r2SCAN gives Hf2N8Si3Zr (space group P1) a hole effective mass (harmonic mean over directions) of 1.615 m₀.

MACE-MPA-0 (machine-learned potential) gives ordered ZnSe0.25S0.75 (space group P-43m) an E_form of -0.8 eV per atom.